When the recoil ejection of SiF2 from the surface of NH2/NH-terminated a-Si3N4, reconstructed, then dosed with HF at 6.9 nm⁻² (1.16 nm² cell, 0 K, one simulation of a 14.59 eV kick along the outward normal to the whole SiF2 unit, which is anchored by 2 Si-N bonds and whose Si sits 3.41 Å below the top atom) is calculated with r2SCAN molecular dynamics (remark: a learned potential made the glass), the gain in potential energy (at 158.86 fs) is 10.01 eV and the gain in potential energy (at 209.94 fs) is 10.10 eV.
When the splitting of surface-bound HCN into adsorbed CH and one nitrogen adatom on the silicon-terminated (10-12) face of NbSi2 precovered with 3.9 chlorine atoms per square nanometer (surface cell area 1.53 nm²) is calculated with harmonic transition-state theory on rev-vdW-DF2 (remark: this method missed its lab check on clean surfaces' barriers; the barrier may be far too high, as the path may not begin at the reactant's lowest pose), the log10 of the forward rate constant in s⁻¹ (200 °C) is 1.3, the log10 of the forward rate constant in s⁻¹ (300 °C) is 3.4, the log10 of the forward rate constant in s⁻¹ (400 °C) is 4.9 and the log10 of the backward rate constant in s⁻¹ (300 °C, per site at unit coverages) is -6.0.
When the gas-phase dissociation Sb(NEtMe)2(OH)⁺ → Sb(NEtMe)2⁺ + OH is calculated with ωB97M-V//ωB97X-D3(BJ) (remark: not checked against measurements), the dissociation energy at 0 K is 2.44 eV.
When hydrolytic Si–H bond scission in Si(SiH3)2F–H promoted by the acid H3O⁺ in aqueous solution (silicon cluster model) (with 3 extra explicit water molecules and 1 M etchant, via an associative route) is calculated with DLPNO-CCSD(T)/CBS//B3LYP-D4 plus ωB97M-V/SMD solvation (remark: this method missed its lab check; no saddle was found, so a constrained structure stands in for it; probably too high, as the hydronium must stay beside the bond), the Gibbs energy of the first transition state relative to the separated reactants (Si-O forms, 25 °C) is 75.8 kJ/mol.
We ran rev-vdW-DF2 on the reaction Ir(hfac)(CO)2* → Ir(hfac)(CO)* + CO* on Ir(111) precovered with 6.2 CH3 per nm² (1.61 nm² cell, hfac: hexafluoroacetylacetonate) and found that its Ir-C distance in the transition state (breaking bond) is 2.72 Å, its magnitude of the transition state's imaginary frequency (rigid slab) is 157 cm-1, its net Bader charge on the adsorbate in the transition state is -0.49 e and its zero-point correction to the forward barrier is -0.02 eV.
We ran PBEsol ΔSCF on r2SCAN+rVV10 geometries on an Al atom (bonded to 3 H and N, and to O of the surface) of intact adsorbed AlH3(NMe3) on hydroxylated α-Al2O3(0001), with 15.3 bridging OH per nm² (coverage 0.73 per nm²) (remark: not checked against measurements) and found that its core-level Al 2p3/2 binding-energy shift (relative to Al bonded to 3 H and N in gaseous AlH3(NMe3)) is -1.12 eV.
When an O atom (bonded to 1 Ga and 2 Zn; 2.96 Å from the defect) at an O vacancy (charge 0; the missing O was bonded to 2 In and 1 Ga; nearest metals Ga at 1.5 Å, In at 1.7 Å, In at 2.5 Å, Ga at 2.8 Å and Zn at 3.1 Å) in non-crystalline In–Ga–Zn oxide with [In]:[Ga]:[Zn] = 2:3:1 is calculated with r²SCAN (remark: such values missed their lab check; a learned potential made the glass), the quadrupole coupling C_Q of ¹⁷O is 5.67 MHz and the field-gradient asymmetry η is 0.51.
We ran r²SCAN on BP (F-43m) with S on 6.25% of the P sites (2.7×10²¹ cm⁻³) (periodic array of neutral dopants, at the undoped r2SCAN lattice, no spin-orbit coupling) (remark: the same calculation in HSE06 missed its lab check) and found that its computed change in the band gap on doping (between the host-like band edges) is 0.012 eV.